First-principles data

niobium monoarsenide (NbAs) in I41md, free-standing wire, 1.25 nm across and running along [100],, Nb12As12 per period, 24 atoms in total by RPBE on rescaled r²SCAN geometries (remark: partly reconstructed from the ideal cut; functionals differ widely on its moments; its moments gain little, and may vanish with more k-points) → largest atomic magnetic moment 0.00 μB
amorphous InGaZnO4 (cooled at 270 K/ps), Zn atom (neighbours O at 1.89, 1.90, 2.02 and 2.10 Å; nearest metal Ga at 2.73 Å; 2.56 Å from the defect) at interstitial H (charge +1; as a hydroxyl; nearest metals Ga at 2.4 Å, Zn at 2.4 Å, Zn at 2.6 Å, Zn at 2.9 Å and Zn at 3.2 Å) by LAK on r²SCAN geometries (remark: such values missed their lab check; a learned potential made the glass) → quadrupole coupling C_Q of ⁶⁷Zn -25.6 MHz, field-gradient asymmetry η 0.78